Formula & Space group & Case & Functional & Remark & Result \\
\hline
AgYSn2 & P4/mmm & - & HSE06 & - & volume 24 Å³ per atom \\
SrCr$_2$C$_2$ & I4/mmm, #139 & (001) plane strained biaxially by -1% & PBEsol & without LO-TO splitting & highest zone-center phonon 620 cm⁻¹ \\
SrCa$_2$Au & P4mm, #99 & - & r2SCAN+SOC & - & formation energy -0.4 eV per atom \\
Sn$_7$C & P-43m, #215 & - & r²SCAN & - & volume 30 Å³ per atom \\